Within r2SCAN+rVV10, orthorhombic ScKCs2Sb2 [Ibam] is found to have an effective hole mass along the crystallographic c axis of 0.42 m₀ and a hole eff. mass (a direction) of 2.3 m₀.
Within r2SCAN+U, orthorhombic PdCoCa2O5 [Cmc21] is found to have an electron density-of-states effective mass of 3.1 m₀, a 300 K effective density of conduction-band states NC of 1.4e+20 per cm³, an energy of the next same-spin conduction band above the lowest conduction band of 0.43 eV, a hole effective mass of 6.8 m₀, a hole DOS effective mass of 9.3 m₀ and an effective density of states at the valence band edge at 300 K of 7.1e+20 per cm³.